First-principles data

- MgPt15Zn4 (space group P4/mmm): DFT (r2SCAN) unscreened plasma frequency 5.73 eV, Fermi-surface rms average of v_F 4.45 ×10⁵ m/s, figure of merit ρ_0λ 7.67 ×10⁻¹⁶ Ω m², minimum plasma energy ħω_p 5.23 eV, largest principal value of ω_p 5.96 eV, best-axis ρλ 7.06 ×10⁻¹⁶ Ω m²
- monoclinic La2Ir2Si2C (space group C2/m): DFT (r2SCAN) unscreened plasma frequency 2.96 eV, Fermi-surface rms average of v_F 3.38 ×10⁵ m/s, figure of merit ρ_0λ 21.0 ×10⁻¹⁶ Ω m², minimum plasma energy ħω_p 2.15 eV, largest principal value of ω_p 3.33 eV, best-axis ρλ 17.0 ×10⁻¹⁶ Ω m²
- CaLa2Pd4Ge3 (space group P-4m2): DFT (r2SCAN) unscreened plasma frequency 3.55 eV, Fermi-surface rms average of v_F 4.25 ×10⁵ m/s, figure of merit ρ_0λ 17.3 ×10⁻¹⁶ Ω m², minimum plasma energy ħω_p 2.86 eV, largest principal value of ω_p 3.85 eV, best-axis ρλ 14.4 ×10⁻¹⁶ Ω m²
- orthorhombic CeNi5Si2 (space group Immm): DFT (r2SCAN) unscreened plasma frequency 2.62 eV, Fermi-surface rms average of v_F 2.28 ×10⁵ m/s, figure of merit ρ_0λ 18.5 ×10⁻¹⁶ Ω m², minimum plasma energy ħω_p 2.35 eV, largest principal value of ω_p 2.80 eV, best-axis ρλ 16.0 ×10⁻¹⁶ Ω m²
- orthorhombic Ba6MgPd (space group Amm2): DFT (r2SCAN) unscreened plasma frequency 1.17 eV, Fermi-surface rms average of v_F 2.29 ×10⁵ m/s, figure of merit ρ_0λ 86.1 ×10⁻¹⁶ Ω m², minimum plasma energy ħω_p 0.99 eV, largest principal value of ω_p 1.38 eV, best-axis ρλ 64.8 ×10⁻¹⁶ Ω m²
- tetragonal CuAu6 (space group P4/mmm): DFT (r2SCAN) unscreened plasma frequency 5.86 eV, Fermi-surface rms average of v_F 10.2 ×10⁵ m/s, figure of merit ρ_0λ 15.8 ×10⁻¹⁶ Ω m², minimum plasma energy ħω_p 5.84 eV, largest principal value of ω_p 5.90 eV, best-axis ρλ 15.2 ×10⁻¹⁶ Ω m²
- La6RuIr (space group R-3): DFT (r2SCAN) unscreened plasma frequency 2.30 eV, Fermi-surface rms average of v_F 2.84 ×10⁵ m/s, figure of merit ρ_0λ 28.5 ×10⁻¹⁶ Ω m², minimum plasma energy ħω_p 2.22 eV, largest principal value of ω_p 2.46 eV, best-axis ρλ 24.9 ×10⁻¹⁶ Ω m²
- orthorhombic La3Ni2Sn2 (space group Immm): DFT (r2SCAN) unscreened plasma frequency 2.00 eV, Fermi-surface rms average of v_F 2.33 ×10⁵ m/s, figure of merit ρ_0λ 30.2 ×10⁻¹⁶ Ω m², minimum plasma energy ħω_p 1.35 eV, largest principal value of ω_p 2.66 eV, best-axis ρλ 17.1 ×10⁻¹⁶ Ω m²
- orthorhombic ordered PdGe0.5Si0.5 (space group Pmc21): DFT (r2SCAN) unscreened plasma frequency 5.21 eV, Fermi-surface rms average of v_F 8.08 ×10⁵ m/s, figure of merit ρ_0λ 15.2 ×10⁻¹⁶ Ω m², minimum plasma energy ħω_p 4.78 eV, largest principal value of ω_p 5.65 eV, best-axis ρλ 12.5 ×10⁻¹⁶ Ω m²
- orthorhombic LaAgSn (space group Pnma): DFT (r2SCAN) unscreened plasma frequency 1.57 eV, Fermi-surface rms average of v_F 3.09 ×10⁵ m/s, figure of merit ρ_0λ 66.9 ×10⁻¹⁶ Ω m², minimum plasma energy ħω_p 1.26 eV, largest principal value of ω_p 1.72 eV, best-axis ρλ 56.6 ×10⁻¹⁶ Ω m²
- monoclinic Sc2Mg3Ga3 (space group Pm): DFT (r2SCAN) unscreened plasma frequency 3.96 eV, Fermi-surface rms average of v_F 5.24 ×10⁵ m/s, figure of merit ρ_0λ 18.0 ×10⁻¹⁶ Ω m², minimum plasma energy ħω_p 3.29 eV, largest principal value of ω_p 4.43 eV, best-axis ρλ 15.7 ×10⁻¹⁶ Ω m²
- orthorhombic Ti3MoIr (space group Cmcm): DFT (r2SCAN) unscreened plasma frequency 2.83 eV, Fermi-surface rms average of v_F 3.73 ×10⁵ m/s, figure of merit ρ_0λ 24.0 ×10⁻¹⁶ Ω m², minimum plasma energy ħω_p 2.14 eV, largest principal value of ω_p 3.16 eV, best-axis ρλ 18.9 ×10⁻¹⁶ Ω m²
- tetragonal TiGeSb (space group P4/nmm): DFT (r2SCAN) unscreened plasma frequency 4.04 eV, Fermi-surface rms average of v_F 5.38 ×10⁵ m/s, figure of merit ρ_0λ 17.2 ×10⁻¹⁶ Ω m², minimum plasma energy ħω_p 2.34 eV, largest principal value of ω_p 4.66 eV, best-axis ρλ 13.0 ×10⁻¹⁶ Ω m²
- MgNi15Ge4 (space group P4/mmm): DFT (r2SCAN) unscreened plasma frequency 2.13 eV, Fermi-surface rms average of v_F 1.88 ×10⁵ m/s, figure of merit ρ_0λ 24.8 ×10⁻¹⁶ Ω m², minimum plasma energy ħω_p 1.58 eV, largest principal value of ω_p 2.36 eV, best-axis ρλ 20.1 ×10⁻¹⁶ Ω m²
- orthorhombic Y3Ir2Al3 (space group Pnma): DFT (r2SCAN) unscreened plasma frequency 1.80 eV, Fermi-surface rms average of v_F 1.85 ×10⁵ m/s, figure of merit ρ_0λ 30.9 ×10⁻¹⁶ Ω m², minimum plasma energy ħω_p 1.56 eV, largest principal value of ω_p 2.15 eV, best-axis ρλ 22.8 ×10⁻¹⁶ Ω m²
- trigonal Ni2ZnIn2 (space group P-3m1): DFT (r2SCAN) unscreened plasma frequency 5.74 eV, Fermi-surface rms average of v_F 7.33 ×10⁵ m/s, figure of merit ρ_0λ 11.0 ×10⁻¹⁶ Ω m², minimum plasma energy ħω_p 5.22 eV, largest principal value of ω_p 5.98 eV, best-axis ρλ 10.1 ×10⁻¹⁶ Ω m²
- tetragonal Zr8Zn (space group I4/mmm): DFT (r2SCAN) unscreened plasma frequency 2.68 eV, Fermi-surface rms average of v_F 2.43 ×10⁵ m/s, figure of merit ρ_0λ 17.9 ×10⁻¹⁶ Ω m², minimum plasma energy ħω_p 2.64 eV, largest principal value of ω_p 2.71 eV, best-axis ρλ 17.3 ×10⁻¹⁶ Ω m²
- LaNb2Os2 (space group I4/mmm): DFT (r2SCAN) unscreened plasma frequency 3.76 eV, Fermi-surface rms average of v_F 4.23 ×10⁵ m/s, figure of merit ρ_0λ 15.4 ×10⁻¹⁶ Ω m², minimum plasma energy ħω_p 3.50 eV, largest principal value of ω_p 3.89 eV, best-axis ρλ 14.7 ×10⁻¹⁶ Ω m²
- orthorhombic BaCu2Ge (space group Pmmn): DFT (r2SCAN) unscreened plasma frequency 3.02 eV, Fermi-surface rms average of v_F 5.40 ×10⁵ m/s, figure of merit ρ_0λ 33.7 ×10⁻¹⁶ Ω m², minimum plasma energy ħω_p 1.67 eV, largest principal value of ω_p 3.99 eV, best-axis ρλ 21.9 ×10⁻¹⁶ Ω m²
- cubic MgCu4Au (space group F-43m): DFT (r2SCAN) unscreened plasma frequency 6.29 eV, Fermi-surface rms average of v_F 8.07 ×10⁵ m/s, figure of merit ρ_0λ 10.8 ×10⁻¹⁶ Ω m²
- monoclinic Cu6Ga2Al (space group C2/m): DFT (r2SCAN) unscreened plasma frequency 7.53 eV, Fermi-surface rms average of v_F 10.8 ×10⁵ m/s, figure of merit ρ_0λ 9.69 ×10⁻¹⁶ Ω m², minimum plasma energy ħω_p 7.23 eV, largest principal value of ω_p 7.74 eV, best-axis ρλ 9.42 ×10⁻¹⁶ Ω m²
- tetragonal Ni5Cu2Al (space group I4/mmm): DFT (r2SCAN) unscreened plasma frequency 4.47 eV, Fermi-surface rms average of v_F 4.01 ×10⁵ m/s, figure of merit ρ_0λ 11.6 ×10⁻¹⁶ Ω m², minimum plasma energy ħω_p 4.44 eV, largest principal value of ω_p 4.53 eV, best-axis ρλ 11.3 ×10⁻¹⁶ Ω m²
- rhombohedral Sc2CuZn16 (space group R3m): DFT (r2SCAN) unscreened plasma frequency 3.87 eV, Fermi-surface rms average of v_F 5.49 ×10⁵ m/s, figure of merit ρ_0λ 19.7 ×10⁻¹⁶ Ω m², minimum plasma energy ħω_p 3.83 eV, largest principal value of ω_p 3.89 eV, best-axis ρλ 19.2 ×10⁻¹⁶ Ω m²
- Ba2PdS3 (space group Immm): r²SCAN+rVV10 unscreened plasma frequency 1.43 eV, Fermi-surface rms average of v_F 2.47 ×10⁵ m/s, figure of merit ρ_0λ 80.9 ×10⁻¹⁶ Ω m², minimum plasma energy ħω_p 0.46 eV, largest principal value of ω_p 2.36 eV, best-axis ρλ 33.0 ×10⁻¹⁶ Ω m²
- monoclinic Nb9Mo (space group P21/m): DFT (r2SCAN) unscreened plasma frequency 5.42 eV, Fermi-surface rms average of v_F 4.00 ×10⁵ m/s, figure of merit ρ_0λ 7.52 ×10⁻¹⁶ Ω m², minimum plasma energy ħω_p 5.27 eV, largest principal value of ω_p 5.55 eV, best-axis ρλ 7.23 ×10⁻¹⁶ Ω m²
- SrPd2In2 (space group I4/mmm): DFT (r2SCAN) unscreened plasma frequency 4.94 eV, Fermi-surface rms average of v_F 7.32 ×10⁵ m/s, figure of merit ρ_0λ 15.3 ×10⁻¹⁶ Ω m², minimum plasma energy ħω_p 1.93 eV, largest principal value of ω_p 5.89 eV, best-axis ρλ 10.8 ×10⁻¹⁶ Ω m²
- orthorhombic NbCoP (space group Pnma): DFT (r2SCAN) unscreened plasma frequency 2.44 eV, Fermi-surface rms average of v_F 2.61 ×10⁵ m/s, figure of merit ρ_0λ 23.3 ×10⁻¹⁶ Ω m², minimum plasma energy ħω_p 2.34 eV, largest principal value of ω_p 2.56 eV, best-axis ρλ 20.1 ×10⁻¹⁶ Ω m²
- Y8Si3AsTe4 (space group R-3m): r²SCAN+rVV10 unscreened plasma frequency 2.75 eV, Fermi-surface rms average of v_F 6.74 ×10⁵ m/s, figure of merit ρ_0λ 44.5 ×10⁻¹⁶ Ω m², minimum plasma energy ħω_p 2.52 eV, largest principal value of ω_p 2.85 eV, best-axis ρλ 41.8 ×10⁻¹⁶ Ω m²
- hexagonal YCuSn (space group P63mc): DFT (r2SCAN) unscreened plasma frequency 1.92 eV, Fermi-surface rms average of v_F 5.09 ×10⁵ m/s, figure of merit ρ_0λ 76.2 ×10⁻¹⁶ Ω m², minimum plasma energy ħω_p 1.26 eV, largest principal value of ω_p 2.18 eV, best-axis ρλ 61.7 ×10⁻¹⁶ Ω m²
- Nb4Rh (space group Fmmm): DFT (r2SCAN) unscreened plasma frequency 5.70 eV, Fermi-surface rms average of v_F 4.41 ×10⁵ m/s, figure of merit ρ_0λ 7.32 ×10⁻¹⁶ Ω m², minimum plasma energy ħω_p 4.52 eV, largest principal value of ω_p 6.79 eV, best-axis ρλ 4.89 ×10⁻¹⁶ Ω m²
- SrYMg2Au4 (space group R-3m): DFT (r2SCAN) unscreened plasma frequency 4.94 eV, Fermi-surface rms average of v_F 6.50 ×10⁵ m/s, figure of merit ρ_0λ 14.3 ×10⁻¹⁶ Ω m², minimum plasma energy ħω_p 3.33 eV, largest principal value of ω_p 5.57 eV, best-axis ρλ 11.5 ×10⁻¹⁶ Ω m²
- LaMg2Ga (space group Cmcm): DFT (r2SCAN) unscreened plasma frequency 1.84 eV, Fermi-surface rms average of v_F 3.43 ×10⁵ m/s, figure of merit ρ_0λ 54.1 ×10⁻¹⁶ Ω m², minimum plasma energy ħω_p 1.75 eV, largest principal value of ω_p 1.94 eV, best-axis ρλ 49.6 ×10⁻¹⁶ Ω m²